{"compound": "Cs2PdSb2", "space_group": "Cmcm", "system": "(010) surface, 22.6 Å film", "method": "DFT-HSE06", "average nearest-neighbor distance ⟨d_NN⟩ [Å]": 3.076, "film thickness t from the outermost nuclear positions [Å]": 21.20, "smallest interatomic separation [Å]": 2.670}
{"compound": "Nb2VMo", "space_group": "Fm-3m", "system": "(110) facet, 6.7 Å thick", "method": "DFT-r2SCAN", "average nearest-neighbor distance ⟨d_NN⟩ [Å]": 2.719, "film thickness t from the outermost nuclear positions [Å]": 4.467, "smallest interatomic separation [Å]": 2.691}
{"compound": "Ba7GaBi2O2", "space_group": "I4/mmm", "system": "(100) facet, 7.9 Å thick", "method": "DFT-r2SCAN", "average nearest-neighbor distance ⟨d_NN⟩ [Å]": 2.955, "film thickness t from the outermost nuclear positions [Å]": 5.732, "smallest interatomic separation [Å]": 2.591}
{"compound": "YRhZn", "space_group": "P-62m", "system": "(10-10) facet, 18.3 Å thick", "method": "DFT-r2SCAN", "average nearest-neighbor distance ⟨d_NN⟩ [Å]": 2.694, "film thickness t from the outermost nuclear positions [Å]": 16.99, "smallest interatomic separation [Å]": 2.541}
{"compound": "IrSiTe", "space_group": "P2_1/c", "system": "(001) facet, 5.8 Å thick", "method": "DFT-r2SCAN", "average nearest-neighbor distance ⟨d_NN⟩ [Å]": 2.396, "film thickness t from the outermost nuclear positions [Å]": 4.210, "smallest interatomic separation [Å]": 2.256}
{"compound": "CaPtAl", "space_group": "Pbcm", "system": "(010) facet, 3.8 Å thick", "method": "DFT-r2SCAN", "average nearest-neighbor distance ⟨d_NN⟩ [Å]": 2.535, "film thickness t from the outermost nuclear positions [Å]": 2.515, "smallest interatomic separation [Å]": 2.418}
{"compound": "Pd6Zn2B", "space_group": "Fm-3m", "system": "(111) facet, 4.6 Å thick", "method": "DFT-r2SCAN", "average nearest-neighbor distance ⟨d_NN⟩ [Å]": 2.181, "film thickness t from the outermost nuclear positions [Å]": 2.380, "smallest interatomic separation [Å]": 2.043}
{"compound": "PdAuBi6", "space_group": "R-3", "system": "(11-20) facet, 7.0 Å thick", "method": "DFT-r2SCAN", "average nearest-neighbor distance ⟨d_NN⟩ [Å]": 2.821, "film thickness t from the outermost nuclear positions [Å]": 6.665, "smallest interatomic separation [Å]": 2.756}